Computed values

With LAK on r2SCAN geometries, we obtain for an In atom (neighbours O at 2.16, 2.20, 2.34, 2.44 and 2.47 Å; nearest metal Ga at 3.06 Å; 2.06 Å from the defect) with the most spin in its sphere at an O vacancy (charge +1; the missing O was bonded to 1 In and 3 Zn; nearest metals In at 2.1 Å, Zn at 2.1 Å, Zn at 2.4 Å, Zn at 3.0 Å and Zn at 3.1 Å) in amorphous InGaZnO4 of low density (4.75 g/cm³) (remark: a learned potential made the glass; it may ionize in a larger cell; this form is never the stable one in HSE06) a net s spin on the atom (in its PAW sphere) of 0.164 electrons, a net p spin on the atom (in its PAW sphere) of 0.053 electrons and a net d spin on the atom (in its PAW sphere) of 0.001 electrons.